First-principles data

Task: estimate the DFT (PBEsol) result for cubic As4GeS8 (F-43m).
Answer: enthalpy of formation -0.18 eV/atom

Q: What does MACE-MPA-0 (machine-learned potential) give for monoclinic BiTaSe4 (C2/m) (remark: doubtful: it includes the strain energy of another functional's geometry)?
A: The enthalpy of formation is -0.51 eV/atom.